When LiScPtSn (F-43m) (+3% biaxial strain in the (001) plane) is calculated with HSEsol, the computed band gap is 0.92 eV.

When In$_3$B$_3$AlAs$_7$ (R3m) is calculated with MACE-MPA-0 (machine-learned potential), the lowest optical phonon at the zone centre (negative if imaginary) is 20.10 cm⁻¹.

When ordered Sn$_{0.5}$Ge$_{0.25}$Si$_{0.25}$ (Pmm2) is calculated with BLYP, the density of states within about 0.2 eV of the Fermi level is 0.110 states/eV per atom.

When AuLiCl$_2$ (I-42d) is calculated with PBEsol, the hole mass (harmonic mean over directions) is 2.003 m_e.